First-principles data

With SCAN+rVV10, we obtain for SiC (Cmmm, orthorhombic) (+1.6% biaxial strain in (001), no Poisson relaxation) an elastic strain energy of 6.740 meV atom⁻¹ and an avg. in-plane stress (+ = tension) of 4.645 GPa.